{"formula": "aqueous [As(H2SiO4)(OH)2]⁻", "case": "trigonal pyramidal, singlet, ligand bound by 1 O, protonated at O ×2; ligand, in any protonation state: silicate", "xc": "B3LYP-D4/C-PCM with 12 explicit outer waters", "As–O(ligand) distance (mean) [Å]": 1.824, "mean As–O(hydroxido) bond length [Å]": 1.815, "number of H-bonds donated to outer-shell waters": 3, "number of hydrogen bonds accepted from outer-sphere water molecules": 7}